According to HSE06@PBE, a sheet of GeTe [Ibam] (2 layers) (remark: doubtful: the step to a band edge, which was taken from another method's bands, may not hold here) has a calculated direct gap Eg,dir of 0.631 eV.